La2MgZnTe5 (space group Cmc21), Al on Zn's site; HSE (remark: further charges may be stable); trap level E<sub>t</sub> − E<sub>v</sub> (+/0): 1.34 eV; trap depth E<sub>c</sub> − E<sub>t</sub> (+/0): 0.04 eV